{"formula": "Al2CuPt2FeTi2", "sg": "P-4m2", "xc": "DFT-r2SCAN", "density of states N(E) averaged over approximately E_F ± 0.4 eV [states/eV per atom]": 0.470, "degree of spin polarisation around E_F [%]": 10.62, "largest on-site spin moment [μ_B]": 2.102}
{"formula": "Ba2MgRuO6", "sg": "Fm-3m", "case": "Fe substituting for Mg, 1 in 4", "xc": "DFT-PBEsol", "remark": "not the ground state", "substitutional energy [eV]": 2.86}
{"formula": "Cd3Ni", "sg": "Pm-3m", "xc": "DFT-r2SCAN", "volume per atom [A^3/atom]": 17.6}
{"formula": "Ag8Pd", "sg": "I4/mmm", "xc": "DFT-PBEsol", "density of states N(E) averaged over approximately E_F ± 0.2 eV [states/eV per atom]": 0.254}
{"formula": "V2Sc", "sg": "I4/mmm", "case": "(110) face, 11.2 Å film", "xc": "DFT-PBEsol", "density of states N(E) averaged over approximately E_F ± 0.2 eV [states/eV per atom]": 1.312}
{"formula": "Ni3Mn", "sg": "I4/mmm", "case": "(100) face, 5.3 Å film", "xc": "DFT-HSE06", "magnetic moment [Bohr magnetons per atom]": 1.67}
{"formula": "Au4Si", "sg": "C222_1", "case": "Sn atom occupying a Si lattice site (SnSi), 1 in 6", "xc": "DFT-PBEsol", "density of states N(E) averaged over approximately E_F ± 0.4 eV [states/eV per atom]": 0.178}
{"formula": "Zr6ZnSb2", "sg": "P-62m", "case": "(10-10) surface, 13.2 Å film", "xc": "DFT-r2SCAN", "average nearest-neighbor distance ⟨d_NN⟩ [angstrom]": 2.845, "vertical distance between the film's topmost and bottommost nuclei [angstrom]": 11.36, "shortest interatomic distance [angstrom]": 2.680}
{"formula": "WC-type niobium(III) nitride", "sg": "P-6m2", "case": "Sc atom occupying a Nb lattice site (ScNb), 1 in 18", "xc": "OFR2", "density of states N(E) averaged over approximately E_F ± 0.4 eV [states/eV per atom]": 0.286}
{"formula": "Pd2SrGe2", "sg": "I4/mmm", "case": "(100) face, 8.7 Å film", "xc": "optB88-vdW", "density of states N(E) averaged over approximately E_F ± 0.2 eV [states/eV per atom]": 0.569}
{"formula": "NiIr2Sc3", "sg": "P4/mmm", "case": "(101) face, 12.0 Å film", "xc": "r²SCAN-L", "electron work function [eV]": 3.29}
{"formula": "Ga3RuSr2", "sg": "P6_3/mmc", "case": "(10-10) face, 14.9 Å film", "xc": "DFT-PBEsol", "electron work function [eV]": 2.35}